Simulation summary

We ran HSE06 on r2SCAN geometries on an In atom (neighbours O at 2.06, 2.22, 2.31 and 2.41 Å; H at 1.88 Å; nearest metal Ga at 3.28 Å; 1.77 Å from the defect) at an O vacancy with one H 2.9 Å away (charge 0; as H on metal; the missing O was bonded to 3 In and 1 Ga; the metals nearest to the vacant site are In at 1.8 Å, In at 2.2 Å, Ga at 2.2 Å, In at 3.4 Å and In at 3.6 Å) in amorphous-phase InGaZnO₄ (remark: not checked against measurements; a learned potential made the glass; it may ionize in a larger cell; this method's Ga and In couplings were 30 to 70% too small in two measured radicals; the isotropic part lacks core polarization; this form is never the stable one in HSE06) and found that its ¹¹⁵In Fermi contact hyperfine coupling is 1506 MHz, its A_min(¹¹⁵In) (hyperfine principal value of smallest magnitude) is 1450 MHz, its principal value of A(¹¹⁵In) with the second-largest magnitude is 1452 MHz and its A_max(¹¹⁵In) (hyperfine principal value of largest magnitude) is 1617 MHz.